Simulation summary

formula  symmetry  method  remark  result
PbZn2Te3  Imm2  GGA-PBEsol  -  effective mass of electrons 0.47 mₑ
Na2HgSiSe4  I-42m  r2SCAN+D3(BJ)-ATM  -  direction-averaged hole mass m_h (harmonic mean) 1.113 mₑ; highest Γ-point phonon frequency of the simulation cell 436.0 1/cm
Fr2CdH4  I4/mmm  PET-MAD-S 1.6+D3(BJ) (machine-learned potential)  doubtful: it relaxed to a cell whose proportions differ from the given one's by over 8%; without LO-TO splitting  highest phonon wavenumber at q = 0 (without LO–TO splitting) 1184 1/cm
CAl4Cl6O  R3m  HSE06+D3(BJ)  -  volume per atom 25.7 A^3/atom